First-principles data

| compound | case | theory | remark | result |
|---|---|---|---|---|
| w-ZnO with 4.17% Si and 4.17% compensating vacancies on the cation sublattice | 0 GPa, Zn44Si2O48 quasirandom supercell, single configuration, one polar domain | r2SCAN+rVV10 | not checked against measurements | stiffness tensor element c11 185 GPa; stiffness tensor element c12 111 GPa; stiffness tensor element c13 98 GPa; stiffness tensor element c33 197 GPa; stiffness tensor element c44 34 GPa |
| Li-Ti co-doped wurtzite AlN with 8.33% Li and 16.7% Ti on the cation sites | 0 GPa, Al36Ti8Li4N48 quasirandom supercell, single configuration, one polar domain | GGA-PBEsol | not checked against measurements | stiffness tensor element c11 310 GPa; stiffness tensor element c12 131 GPa; stiffness tensor element c13 115 GPa; stiffness tensor element c33 231 GPa; stiffness tensor element c44 94 GPa |
| wurtzite Ga0.75Sc0.25N with charge-compensating vacancies on 2.08% of cation sites and 2.08% of N sites | 0 GPa, Ga35Sc12N47 quasirandom supercell, single configuration, one polar domain | HSE | not checked against measurements | stiffness tensor element c11 276 GPa; stiffness tensor element c12 126 GPa; stiffness tensor element c13 101 GPa; stiffness tensor element c33 256 GPa; stiffness tensor element c44 76 GPa |
| ZrO2 (polar orthorhombic, No. 29) doped with Y and Ta on 6.25% and 6.25% of the cation sites respectively | fully relaxed (zero stress), one Zr28Y2Ta2O64 SQS realization, single ferroelectric domain, Voigt axes 1 ∥ long lattice vector and 3 ∥ P counted from fluorite | r2SCAN+rVV10 | not checked against measurements | stiffness tensor element c11 366 GPa; stiffness tensor element c22 382 GPa; stiffness tensor element c33 367 GPa; stiffness tensor element c23 125 GPa; stiffness tensor element c13 109 GPa; stiffness tensor element c12 143 GPa |
| lanthanum- and gallium-doped Pca2_1 Hf0.5Zr0.5O2 with the two dopants on 3.12% and 3.12% of the cation sites respectively and 1.56% of the O sites vacant for charge compensation | fully relaxed (zero stress), one Hf15Zr15LaGaO63 SQS realization, single ferroelectric domain, Voigt axes 1 ∥ long lattice vector and 3 ∥ P counted from fluorite | HSE | not checked against measurements | stiffness tensor element c11 346 GPa; stiffness tensor element c22 369 GPa; stiffness tensor element c33 371 GPa; stiffness tensor element c23 117 GPa; stiffness tensor element c13 98 GPa; stiffness tensor element c12 129 GPa |
| wurtzite GaN containing 16.7 at.% indium relative to total cations | (0001) film, -2% biaxial strain, one Ga40In8N48 SQS, single-domain | DFT-LDA | not checked against measurements | stiffness tensor element c11 364 GPa; stiffness tensor element c12 162 GPa; stiffness tensor element c13 112 GPa; stiffness tensor element c33 412 GPa; stiffness tensor element c44 82 GPa |
| polar orthorhombic (Pca21) HfO2 with Ba on 3.12% of the cation sites and compensating vacancies on 1.56% of the O sites | (111) film at +1% biaxial strain, one quasi-random Hf31BaO63 cell, single domain, axis 1 the long one and 3 along the polarization as counted from fluorite | r2SCAN+rVV10 | not checked against measurements | stiffness tensor element c11 354 GPa; stiffness tensor element c22 372 GPa; stiffness tensor element c33 376 GPa; stiffness tensor element c23 118 GPa; stiffness tensor element c13 99 GPa; stiffness tensor element c12 127 GPa |
| wurtzite AlN containing 20.8 at.% boron relative to total cations | 0 GPa, Al38B10N48 quasirandom supercell, single configuration, one polar domain | HSE | not checked against measurements | stiffness tensor element c11 449 GPa; stiffness tensor element c12 152 GPa; stiffness tensor element c13 125 GPa; stiffness tensor element c33 416 GPa; stiffness tensor element c44 138 GPa |
| Mg-Ta co-doped wurtzite AlN with 16.7% Mg and 8.33% Ta on the cation sites | 0 GPa, Al36Mg8Ta4N48 quasirandom supercell, single configuration, one polar domain | DFT-LDA | not checked against measurements | stiffness tensor element c11 331 GPa; stiffness tensor element c12 138 GPa; stiffness tensor element c13 118 GPa; stiffness tensor element c33 270 GPa; stiffness tensor element c44 99 GPa |
| polar orthorhombic (Pca21) ZrO2 with Y on 6.25% of the cation sites and compensating vacancies on 1.56% of the O sites | (001) layer strained biaxially by 0%, random alloy modelled by a single Zr30Y2O63 SQS, no domain walls, long axis as 1 and polarization direction as 3, fluorite taken as the nonpolar reference | GGA-PBEsol | not checked against measurements | stiffness tensor element c11 347 GPa; stiffness tensor element c22 363 GPa; stiffness tensor element c33 358 GPa; stiffness tensor element c23 125 GPa; stiffness tensor element c13 113 GPa; stiffness tensor element c12 143 GPa |
| o-Hf0.5Zr0.5O2 (Pca2₁, polar) | (011) layer strained biaxially by -1%, random alloy modelled by a single Hf16Zr16O64 SQS, no domain walls, long axis as 1 and polarization direction as 3, fluorite taken as the nonpolar reference | DFT-LDA | not checked against measurements | stiffness tensor element c11 444 GPa; stiffness tensor element c22 423 GPa; stiffness tensor element c33 396 GPa; stiffness tensor element c23 145 GPa; stiffness tensor element c13 145 GPa; stiffness tensor element c12 186 GPa |
| o-ZrO2 (Pca2₁, polar) | coherently strained (101) film, -3% biaxial, single ferroelectric domain, 1-axis long, 3-axis parallel to the fluorite-referenced polarization | DFT-LDA | not checked against measurements | stiffness tensor element c11 455 GPa; stiffness tensor element c22 365 GPa; stiffness tensor element c33 361 GPa; stiffness tensor element c23 133 GPa; stiffness tensor element c13 153 GPa; stiffness tensor element c12 212 GPa |
| ZrO2 (polar orthorhombic, No. 29) doped with Lu and Nb on 12.5% and 12.5% of the cation sites respectively | fully relaxed (zero stress), one Zr24Lu4Nb4O64 SQS realization, single ferroelectric domain, Voigt axes 1 ∥ long lattice vector and 3 ∥ P counted from fluorite | HSE | not checked against measurements | stiffness tensor element c11 276 GPa; stiffness tensor element c22 370 GPa; stiffness tensor element c33 369 GPa; stiffness tensor element c23 115 GPa; stiffness tensor element c13 71 GPa; stiffness tensor element c12 97 GPa |
| wurtzite AlN containing 25 at.% scandium relative to total cations | (0001) film, -1% biaxial strain, one Al36Sc12N48 SQS, single-domain | r²SCAN | not checked against measurements | stiffness tensor element c11 343 GPa; stiffness tensor element c12 155 GPa; stiffness tensor element c13 129 GPa; stiffness tensor element c33 276 GPa; stiffness tensor element c44 100 GPa |
| polar orthorhombic (Pca21) HfO2 with In on 6.25% of the cation sites and compensating vacancies on 1.56% of the O sites | fully relaxed (zero stress), one Hf30In2O63 SQS realization, single ferroelectric domain, Voigt axes 1 ∥ long lattice vector and 3 ∥ P counted from fluorite | GGA-PBEsol | not checked against measurements | stiffness tensor element c11 373 GPa; stiffness tensor element c22 385 GPa; stiffness tensor element c33 387 GPa; stiffness tensor element c23 132 GPa; stiffness tensor element c13 119 GPa; stiffness tensor element c12 150 GPa |
| polar orthorhombic (Pca21) HfO2 with Er on 18.8% of the cation sites and compensating vacancies on 4.69% of the O sites | fully relaxed (zero stress), one Hf26Er6O61 SQS realization, single ferroelectric domain, Voigt axes 1 ∥ long lattice vector and 3 ∥ P counted from fluorite | HSE | not checked against measurements; the polar phase is strongly distorted | stiffness tensor element c11 337 GPa; stiffness tensor element c22 404 GPa; stiffness tensor element c33 404 GPa; stiffness tensor element c23 129 GPa; stiffness tensor element c13 105 GPa; stiffness tensor element c12 117 GPa |